amorphous In-Ga-Zn oxide (In:Ga:Zn = 5:1:6), 13 O atoms (those within 4 Å of the defect) at an O vacancy (charge +2; the missing O was bonded to 1 In, 1 Ga and 2 Zn; nearest metals Zn at 2.0 Å, Ga at 2.1 Å, In at 2.3 Å, Zn at 2.8 Å and Zn at 3.0 Å); r2SCAN (remark: not checked against measurements; a learned potential made the glass; without the cell's charged background, about 0.2 eV higher per unit of positive charge); mean initial-state O 1s binding-energy shift (relative to the same atoms without the defect): 0.40 eV
amorphous In-Ga-Zn oxide (In:Ga:Zn = 5:1:3), 12 non-hydroxyl O atoms (those within 4 Å of the defect) at interstitial H (charge +1; as a hydroxyl; nearest metals Zn at 2.2 Å, Ga at 2.4 Å, In at 2.5 Å, In at 2.8 Å and In at 2.9 Å); r2SCAN (remark: not checked against measurements; a learned potential made the glass; without the cell's charged background, about 0.2 eV higher per unit of positive charge); mean initial-state O 1s binding-energy shift (relative to the same atoms without the defect): 0.05 eV
amorphous In-Zn oxide (In:Zn = 5:1), 13 O atoms (those within 4 Å of the defect) at an O vacancy holding one H (charge +1; as H on metal; the missing O was bonded to 3 In; nearest metals In at 2.1 Å, In at 2.3 Å, In at 2.5 Å, In at 3.1 Å and In at 3.2 Å); r2SCAN (remark: not checked against measurements; a learned potential made the glass; without the cell's charged background, about 0.2 eV higher per unit of positive charge); mean initial-state O 1s binding-energy shift (relative to the same atoms without the defect): 0.11 eV
a-InGaZnO<sub>4</sub> (cooling rate 3 K/ps), 96 O atoms, pristine, quenched model 2; r2SCAN (remark: not checked against measurements; a learned potential made the glass); mean initial-state O 1s binding-energy shift (of the 6 bonded to 2 In and 2 Zn, relative to the mean of all): 0.01 eV; mean initial-state O 1s binding-energy shift (of the 3 bonded to 3 In, relative to the mean of all): -0.57 eV; mean initial-state O 1s binding-energy shift (of the 5 bonded to 3 In and 1 Ga, relative to the mean of all): 0.17 eV; mean initial-state O 1s binding-energy shift (of the 4 bonded to 3 In and 1 Zn, relative to the mean of all): 0.17 eV; mean initial-state O 1s binding-energy shift (of the 9 bonded to 1 In and 2 Ga, relative to the mean of all): -0.01 eV; mean initial-state O 1s binding-energy shift (of the 3 bonded to 1 In, 2 Ga and 1 Zn, relative to the mean of all): 0.19 eV
amorphous phase of In-Ga-Zn-O with 3:1:1 cation stoichiometry, 13 non-hydroxyl O atoms (those within 4 Å of the defect) at interstitial H (charge -1; as a hydroxyl; nearest metals Zn at 2.5 Å, Ga at 2.5 Å, Zn at 2.5 Å, In at 2.6 Å and In at 2.8 Å); r2SCAN (remark: not checked against measurements; a learned potential made the glass; it may ionize in a larger cell; metals trap two of the electrons, and in HSE06 such forms are almost never as stable as charge +1; includes a lasting rearrangement of the glass; without the cell's charged background, about 0.2 eV higher per unit of positive charge); mean initial-state O 1s binding-energy shift (relative to the same atoms without the defect): 0.04 eV
amorphous phase of In-Ga-Zn-O with 4:2:3 cation stoichiometry, 13 O atoms (those within 4 Å of the defect) at interstitial H (charge -1; as H on metal; nearest metals In at 1.8 Å, Zn at 1.8 Å, Ga at 2.8 Å, In at 2.9 Å and Zn at 3.0 Å); r2SCAN (remark: not checked against measurements; a learned potential made the glass; usually not the lowest form at this charge; without the cell's charged background, about 0.2 eV higher per unit of positive charge); mean initial-state O 1s binding-energy shift (relative to the same atoms without the defect): -0.18 eV
amorphous phase of In-Ga-Zn-O with 4:1:1 cation stoichiometry, 10 non-hydroxyl O atoms (those within 4 Å of the defect) at interstitial H (charge +1; as a hydroxyl; nearest metals Ga at 2.5 Å, In at 2.5 Å, In at 2.5 Å, Zn at 2.7 Å and In at 3.3 Å); r2SCAN (remark: not checked against measurements; a learned potential made the glass; without the cell's charged background, about 0.2 eV higher per unit of positive charge); mean initial-state O 1s binding-energy shift (relative to the same atoms without the defect): 0.14 eV
amorphous In-Ga-Zn oxide (In:Ga:Zn = 2:1:1), 99 O atoms, defect-free, quenched sample 7; r2SCAN (remark: not checked against measurements; a learned potential made the glass); mean initial-state O 1s binding-energy shift (of the 4 bonded to 3 In and 1 Ga, relative to the mean of all): 0.10 eV; mean initial-state O 1s binding-energy shift (of the 11 bonded to 3 In and 1 Zn, relative to the mean of all): -0.04 eV; mean initial-state O 1s binding-energy shift (of the 7 bonded to 4 In, relative to the mean of all): 0.24 eV; mean initial-state O 1s binding-energy shift (of the 3 bonded to 1 In and 2 Ga, relative to the mean of all): 0.07 eV; mean initial-state O 1s binding-energy shift (of the 3 bonded to 1 In, 2 Ga and 1 Zn, relative to the mean of all): 0.47 eV; mean initial-state O 1s binding-energy shift (of the 10 bonded to 1 In, 1 Ga and 1 Zn, relative to the mean of all): -0.11 eV
amorphous Ga-Zn-O with Ga:Zn = 1:5, 10 O atoms (those within 4 Å of the defect) at interstitial H (charge -1; as H on metal; nearest metals Zn at 1.6 Å, Zn at 1.8 Å, Zn at 1.9 Å, Zn at 3.3 Å and Zn at 3.4 Å); r2SCAN (remark: not checked against measurements; a learned potential made the glass; usually not the lowest form at this charge; without the cell's charged background, about 0.2 eV higher per unit of positive charge); mean initial-state O 1s binding-energy shift (relative to the same atoms without the defect): -0.21 eV
amorphous phase of In-Ga-Zn-O with 2:2:1 cation stoichiometry, 13 non-hydroxyl O atoms (those within 4 Å of the defect) at interstitial H (charge -1; as a hydroxyl; nearest metals Zn at 2.5 Å, In at 2.7 Å, In at 2.8 Å, Ga at 2.9 Å and Zn at 2.9 Å); r2SCAN (remark: not checked against measurements; a learned potential made the glass; it may ionize in a larger cell; metals trap two of the electrons, and in HSE06 such forms are almost never as stable as charge +1; includes a lasting rearrangement of the glass; without the cell's charged background, about 0.2 eV higher per unit of positive charge); mean initial-state O 1s binding-energy shift (relative to the same atoms without the defect): 0.14 eV
amorphous phase of In-Ga-Zn-O with 2:1:2 cation stoichiometry, 10 O atoms (those within 4 Å of the defect) at an O vacancy (charge +2; the missing O was bonded to 3 In; nearest metals In at 2.5 Å, In at 2.5 Å, In at 2.5 Å, In at 3.3 Å and Zn at 3.4 Å); r2SCAN (remark: not checked against measurements; a learned potential made the glass; includes a lasting rearrangement of the glass; without the cell's charged background, about 0.2 eV higher per unit of positive charge); mean initial-state O 1s binding-energy shift (relative to the same atoms without the defect): 0.10 eV
(010)-oriented monoclinic ZrO<sub>2</sub> between two (001)-oriented TiN electrodes, model's 11 O atoms bonded to three Zr and one Ti in the monoclinic ZrO2(010) in a stack; PBEsol on r²SCAN geometries (remark: atoms' shifts narrowly missed their lab check; one small model of the interface; the stack has a lower, rebuilt form; the stack's own moments are left out; the shift's zero is unsure by a few tenths of an eV); mean initial-state O 1s binding-energy shift (relative to the mean line 3 to 5.5 Å from the metal in the monoclinic ZrO2(010)): 0.35 eV; lowest initial-state O 1s binding-energy shift (relative to the mean line 3 to 5.5 Å from the metal in the monoclinic ZrO2(010)): 0.15 eV; highest initial-state O 1s binding-energy shift (relative to the mean line 3 to 5.5 Å from the metal in the monoclinic ZrO2(010)): 0.57 eV
amorphous In-Zn oxide (In:Zn = 1:3), 12 O atoms (those within 4 Å of the defect) at an O vacancy (charge 0; the missing O was bonded to 1 In and 3 Zn; nearest metals Zn at 1.6 Å, Zn at 1.8 Å, In at 1.9 Å, Zn at 3.1 Å and Zn at 3.2 Å); r2SCAN (remark: not checked against measurements; a learned potential made the glass; it may ionize in a larger cell); mean initial-state O 1s binding-energy shift (relative to the same atoms without the defect): -0.02 eV
amorphous phase of In-Ga-Zn-O with 1:3:6 cation stoichiometry, 11 non-hydroxyl O atoms (those within 4 Å of the defect) at interstitial H (charge +1; as a hydroxyl; nearest metals Zn at 2.5 Å, Zn at 2.5 Å, Zn at 2.5 Å, In at 2.6 Å and Zn at 3.1 Å); r2SCAN (remark: not checked against measurements; a learned potential made the glass; without the cell's charged background, about 0.2 eV higher per unit of positive charge); mean initial-state O 1s binding-energy shift (relative to the same atoms without the defect): 0.10 eV
amorphous In-Ga oxide (In:Ga = 3:1), 11 non-hydroxyl O atoms (those within 4 Å of the defect) at interstitial H (charge -1; as a hydroxyl; nearest metals In at 2.6 Å, In at 2.8 Å, In at 2.8 Å, In at 2.9 Å and Ga at 3.0 Å); r2SCAN (remark: not checked against measurements; a learned potential made the glass; the structure isn't a minimum in HSE06; it may ionize in a larger cell; metals trap two of the electrons, and in HSE06 such forms are almost never as stable as charge +1; includes a lasting rearrangement of the glass; without the cell's charged background, about 0.2 eV higher per unit of positive charge); mean initial-state O 1s binding-energy shift (relative to the same atoms without the defect): -0.09 eV
monoclinic HfO<sub>2</sub>(001) slab confined between the (001) faces of two TaN electrodes, model's 2 O atoms bonded to three Hf and one Ta in the monoclinic HfO2(001) in a stack; PBEsol on r²SCAN geometries (remark: atoms' shifts narrowly missed their lab check; one small model of the interface; the stack has a lower, rebuilt form; the shift's zero is unsure by a few tenths of an eV); mean initial-state O 1s binding-energy shift (relative to the mean line 3 to 5.5 Å from the metal in the monoclinic HfO2(001)): 0.40 eV; lowest initial-state O 1s binding-energy shift (relative to the mean line 3 to 5.5 Å from the metal in the monoclinic HfO2(001)): 0.21 eV; highest initial-state O 1s binding-energy shift (relative to the mean line 3 to 5.5 Å from the metal in the monoclinic HfO2(001)): 0.59 eV